First-principles data

monoclinic Fe₂La₂Ge₂N (C2/m, monoclinic) by r²SCAN → maximum local moment m_max 2.45 Bohr magnetons, saturation magnetisation μ_0M_s 0.00 T, abs(P(EF)) 0.00 %, energy by which FM order is favored over the best competing order -136 meV per magnetic atom